DFT results

When a 2D sheet of Po<sub>2</sub>Bi<sub>2</sub>S (bilayer, parallel stacking, Po over Bi) is calculated with PBEsol+D3, the IP is 4.8 eV.

We ran LDA on a sheet of SrH2S2 (two layers, parallel, H over Sr) and found that its IP is 5.2 eV.

We ran r²SCAN+D3(BJ) on a 2D sheet of MgSnSi<sub>2</sub>O<sub>6</sub> (bilayer, parallel stacking, Sn over Si) (remark: doubtful) and found that its IP is 3.8 eV.

We ran r²SCAN+D3(BJ) on a 2D sheet of VSe<sub>2</sub>H and found that its IP is 6.1 eV.

When a 2D sheet of NiO<sub>2</sub> (bilayer, parallel stacking, O above subsurface O) is calculated with HSE06+D3, the IP is 9.7 eV.

We ran HSEsol on a 2D sheet of CaMgSbI and found that its IP is 5.6 eV.

We ran rev-vdW-DF2 on a 2D sheet of Sb<sub>2</sub>SSe<sub>2</sub> (double layer, interlayer rotation 180°, Se at the S top site) and found that its IP is 5.4 eV.

When a 2D sheet of PbAt<sub>2</sub> (bilayer, 180° twist, At above subsurface At) is calculated with HSE12, the IP is 6.4 eV.

When a 2D sheet of GaSe (bilayer, 180° twist, Se above subsurface Se) is calculated with r²SCAN+D4, the IP is 5.7 eV.

When a 2D sheet of ordered In<sub>0.5</sub>Ga<sub>0.5</sub>Se (bilayer, 180° twist, Se on top of Se) is calculated with r²SCAN+D3(BJ) (remark: doubtful), the IP is 5.7 eV.

When a 2D sheet of GaTeSiAs (bilayer, parallel stacking, Te over Te) is calculated with rev-vdW-DF2 (remark: doubtful), the IP is 5.3 eV.

We ran rVV10 on a 2D sheet of GaAlSeS (bilayer, parallel stacking, Se over Se) (remark: doubtful) and found that its IP is 5.2 eV.

When a 2D sheet of BSe (bilayer, 180° twist, Se on top of Se) is calculated with N12-SX, the IP is 6.0 eV.

We ran r2SCAN on a sheet of LaFI2 and found that its IP is 6.8 eV.

When a 2D sheet of Po<sub>3</sub>Bi<sub>2</sub> (bilayer, 180° twist, Po on top of Po) is calculated with rev-vdW-DF2, the IP is 4.8 eV.

We ran HSE06+D3 on a 2D sheet of Sb<sub>2</sub>S<sub>2</sub>Te (bilayer, 180° twist, S on top of S) and found that its IP is 6.1 eV.

When a sheet of Pb2Bi2S5 (two layers, parallel, S over Bi) is calculated with r²SCAN+rVV10, the IP is 6.3 eV.

We ran LAK on a 2D sheet of CrSCl (bilayer, parallel stacking, Cl over Cr) (remark: doubtful) and found that its IP is 7.2 eV.

When a 2D sheet of PbZnSeTe is calculated with v2-sregTM (remark: doubtful), the IP is 5.8 eV.

We ran LDA on a 2D sheet of Te<sub>2</sub>As<sub>2</sub>S (double layer, interlayer rotation 180°, Te at the S top site) and found that its IP is 5.0 eV.

When a 2D sheet of GeP (bilayer, parallel stacking, P over Ge) is calculated with HSE06+D3, the IP is 5.7 eV.

When a 2D sheet of SiS<sub>2</sub> (bilayer, parallel stacking, S over S) is calculated with r²SCAN+D3(BJ), the IP is 6.7 eV.

We ran LDA on a sheet of SnHgSe2 (remark: doubtful) and found that its IP is 4.7 eV.

We ran LDA on a 2D sheet of Mg<sub>2</sub>Ga<sub>2</sub>S<sub>5</sub> (bilayer, parallel stacking, S over Ga) and found that its IP is 5.6 eV.

When a 2D sheet of ordered GaTe<sub>0.5</sub>Se<sub>0.5</sub> (double layer, interlayer rotation 180°, Se at the Ga top site) is calculated with PBEsol+D3(BJ) (remark: doubtful), the IP is 4.8 eV.

When a 2D sheet of Te<sub>2</sub>Se (bilayer, 180° twist, Te on top of Te) is calculated with r²SCAN+D3(BJ) (remark: doubtful), the IP is 5.9 eV.